{"compound": "gaseous Me2C=CH2", "system": "name: isobutene", "method": "r2SCAN-D4//ωB97X-D3(BJ)", "first adiabatic ionization energy [eV]": 8.74}
{"compound": "gaseous LaI3", "system": "name: lanthanum triiodide", "method": "ωB97M-V//ωB97X-D3(BJ)", "remark": "not checked against measurements", "IP_ad (cation rearranges during geometry optimization) [eV]": 8.69, "adiabatic electron affinity (AEA) [eV]": 1.84}
{"compound": "gaseous BCl2(NMe2)", "system": "name: dichloro(dimethylamino)borane", "method": "r2SCAN-D4//ωB97X-D3(BJ)", "remark": "not checked against measurements", "first adiabatic ionization energy [eV]": 8.83}
{"compound": "gaseous WCl3", "system": "name: tungsten trichloride", "method": "B2GP-PLYP-D3(BJ)//ωB97X-D3(BJ)", "remark": "not checked against measurements; a ground state's spin is unsure", "first adiabatic ionization energy [eV]": 8.13}
{"compound": "gaseous GaMe2(CF3)", "system": "name: dimethyl(trifluoromethyl)gallium", "method": "ωB97M-V//ωB97X-D3(BJ)", "remark": "not checked against measurements", "first adiabatic ionization energy [eV]": 9.03, "adiabatic electron affinity (AEA) [eV]": 0.58, "vertical photodetachment energy of the anion [eV]": 1.53}
{"compound": "gaseous ReO2Me", "system": "name: methyldioxorhenium", "method": "CCSD(T)//ωB97X-D3(BJ)", "remark": "not checked against measurements", "first adiabatic ionization energy [eV]": 8.94, "E(neutral) − E(anion) with both at the neutral equilibrium geometry [eV]": 1.36, "adiabatic electron affinity (AEA) [eV]": 2.09, "vertical photodetachment energy of the anion [eV]": 2.36}
{"compound": "gaseous MeCHO", "system": "name: acetaldehyde", "method": "r2SCAN-D4//ωB97X-D3(BJ)", "first adiabatic ionization energy [eV]": 9.86}
{"compound": "gaseous Nb(vinyl)F3", "system": "name: trifluoro(vinyl)niobium", "method": "ωB97M-V//ωB97X-D3(BJ)", "remark": "not checked against measurements", "IP_ad (cation rearranges during geometry optimization) [eV]": 7.45}
{"compound": "gaseous MoS3", "system": "name: molybdenum trisulfide", "method": "ωB97M-V//ωB97X-D3(BJ)", "remark": "not checked against measurements; unsure, as CCSD(T) disagrees; the double hybrid and the other functionals disagree; spin-contaminated", "IP_ad (cation rearranges during geometry optimization) [eV]": 8.31}
{"compound": "gaseous SnCl2(OPh)", "system": "name: dichloro(phenoxo)tin", "method": "ωB97M-V//ωB97X-D3(BJ)", "remark": "not checked against measurements", "IP_ad (cation rearranges during geometry optimization) [eV]": 7.51}
{"compound": "gaseous GeCl2(OtBu)", "system": "name: (tert-butoxo)dichlorogermanium", "method": "B2GP-PLYP-D3(BJ)//ωB97X-D3(BJ)", "remark": "not checked against measurements; the ion is at best metastable", "first adiabatic ionization energy [eV]": 7.63}
{"compound": "gaseous BEtCl", "system": "name: chloro(ethyl)boron", "method": "B2GP-PLYP-D3(BJ)//ωB97X-D3(BJ)", "first adiabatic ionization energy [eV]": 6.53}
{"compound": "gaseous BCl2(NEtMe)", "system": "name: dichloro(ethylmethylamino)borane", "method": "CCSD(T)//ωB97X-D3(BJ)", "remark": "not checked against measurements", "first adiabatic ionization energy [eV]": 9.10}
{"compound": "gaseous Cu(NH2)(acac)", "system": "name: (acetylacetonato)(amido)copper", "method": "B2GP-PLYP-D3(BJ)//ωB97X-D3(BJ)", "remark": "not checked against measurements; a ground state's spin is unsure", "first adiabatic ionization energy [eV]": 7.93}
{"compound": "gaseous BBr2(CO)", "system": "name: dibromo(carbonyl)boron", "method": "ωB97M-V//ωB97X-D3(BJ)", "remark": "not checked against measurements", "first adiabatic ionization energy [eV]": 7.86}
{"compound": "gaseous SiH2(dmp)", "system": "name: (3-dimethylaminopropyl)dihydridosilicon", "method": "ωB97M-V//ωB97X-D3(BJ)", "remark": "not checked against measurements", "first adiabatic ionization energy [eV]": 4.08}